First-principles data

compound; space group; method; result
TlPaGeO5; C2/c; r2SCAN; electron mass (at 11° from [101]) 33 m_e
NaInHfF6; P-31c; r2SCAN; "electron mass (in the ab plane) 0.94 m_e; electron mass (along c) 0.55 m_e"
C30H30N6O4; P-1; r2SCAN+rVV10; "electron mass (at 18° from b) 9.6 m_e; electron mass (at 21° from the normal to the bc plane) 15 m_e"
Tl2Ag5F12; P-1; r2SCAN; "electron mass (at 25° from [110]) 0.46 m_e; electron mass (at 17° from a) 0.62 m_e; electron mass (at 15° from the normal to the ab plane) 0.83 m_e"
K3Tm2SbTe6; C2/m; r2SCAN+rVV10; "electron mass (at 11° from the normal to the ab plane) 1.1 m_e; electron mass (at 11° from a) 1.8 m_e; electron mass (along b) 3.2 m_e"
RbBaCrF6; Imma; r2SCAN+U; "electron mass (along a) 0.78 m_e; electron mass (along c) 11 m_e; electron mass (along b) 15 m_e"
molybdic oxide; Pc; r2SCAN; "electron mass (normal to the ab plane) 0.97 m_e; electron mass (along b) 1.4 m_e; electron mass (along a) 1.8 m_e"
Er2CuGe4O12; P-1; r2SCAN; "electron mass (at 14° from [1−10]) 4.5 m_e; electron mass (at 7° from the normal to the ab plane) 11 m_e; electron mass (at 10° from [110]) 34 m_e"
Rb2MoO3(SeO3); Pnma; r2SCAN; "electron mass (along a) 1.5 m_e; electron mass (along b) 6.6 m_e; electron mass (along c) 8.5 m_e"
C3H3O2N4I; P-1; r2SCAN+rVV10; "electron mass (at 10° from [1−10]) 3.5 m_e; electron mass (at 13° from [110]) 4.7 m_e; electron mass (at 5° from the normal to the ab plane) 50 m_e"
C16H12N8S2; P-1; r2SCAN+rVV10; "electron mass (at 11° from the normal to the bc plane) 5.9 m_e; electron mass (at 11° from b) 14 m_e; electron mass (at 6° from the normal to the ab plane) 49 m_e"
La2WTe6O18; P3c1; r2SCAN+rVV10; electron mass (in the ab plane) 0.63 m_e
TaWO5; C2/c; r2SCAN+U; "electron mass (normal to the bc plane) 0.32 m_e; electron mass (along b) 0.88 m_e; electron mass (along c) 2.0 m_e"
Cs2TcBr5F; I4mm; r2SCAN+rVV10; electron mass (in the ab plane) 15 m_e
C6H3Cl2OTl; P21/c; r2SCAN+rVV10; "electron mass (at 2° from a) 0.73 m_e; electron mass (along b) 14 m_e; electron mass (at 2° from the normal to the ab plane) 15 m_e"
BaPtO2; Cmcm; r2SCAN; "electron mass (along c) 0.32 m_e; electron mass (along a) 0.65 m_e; electron mass (along b) 1.8 m_e"
YAsP4; P2_1/m; r2SCAN; "electron mass (at 15° from the normal to the bc plane) 0.33 m_e; electron mass (at 15° from c) 0.42 m_e; electron mass (along b) 1.0 m_e"
CsHoSnCl6; P312; r2SCAN+rVV10; "electron mass (in the ab plane) 2.2 m_e; electron mass (along c) 2.9 m_e"
Gd5O4(SeO3)2Br3; C2/m; r2SCAN; "electron mass (along b) 2.7 m_e; electron mass (at 9° from [10−1]) 13 m_e; electron mass (at 21° from [101]) 40 m_e"
AlSCl; Pca2_1; r2SCAN+rVV10; "electron mass (along c) 0.62 m_e; electron mass (along a) 1.5 m_e; electron mass (along b) 2.9 m_e"
La2ScTiO6; P2_1/c; r2SCAN+U; "electron mass (at 4° from c) 1.1 m_e; electron mass (along b) 1.4 m_e; electron mass (at 4° from the normal to the bc plane) 1.8 m_e"
Li3CeU2Se6; C2/m; r2SCAN; "electron mass (along a) 0.32 m_e; electron mass (along b) 0.32 m_e; electron mass (normal to the ab plane) 0.73 m_e"
Sr2CmNbO6; P2_1/c; r2SCAN; "electron mass (along b) 0.91 m_e; electron mass (at 12° from a) 1.2 m_e; electron mass (at 12° from the normal to the ab plane) 1.5 m_e"
C15H15Cl2N3O4; P-1; r2SCAN+rVV10; "electron mass (at 25° from a) 3.2 m_e; electron mass (at 4° from c) 5.8 m_e"
TlSr2SbO6; P2_1/c; r2SCAN; "electron mass (along b) 0.42 m_e; electron mass (at 4° from the normal to the ab plane) 0.50 m_e; electron mass (at 4° from a) 0.57 m_e"
Tl2CeS3; C2/m; r2SCAN+rVV10; "electron mass (along a) 24 m_e; electron mass (along b) 28 m_e"
KZn2(BO3)Br2; R32; r2SCAN; "electron mass (in the ab plane) 0.47 m_e; electron mass (along c) 0.43 m_e"
Na2BaHfF8; P2/m; r2SCAN; "electron mass (at 3° from c) 0.65 m_e; electron mass (along b) 0.71 m_e; electron mass (at 3° from the normal to the bc plane) 0.89 m_e"
Ca4O3(OH)2; P-3m1; r2SCAN+rVV10; "electron mass (in the ab plane) 0.67 m_e; electron mass (along c) 3.4 m_e"
AgCO2N3; Pbcm; r2SCAN; "electron mass (along b) 1.2 m_e; electron mass (along a) 4.3 m_e; electron mass (along c) 8.4 m_e"
Rb2HfW3O12; R-3m; r2SCAN; electron mass (in the ab plane) 1.0 m_e
gamma-lithium beryllium silicate; -; r2SCAN; "electron mass (along b) 0.58 m_e; electron mass (along c) 0.58 m_e; electron mass (along a) 0.59 m_e"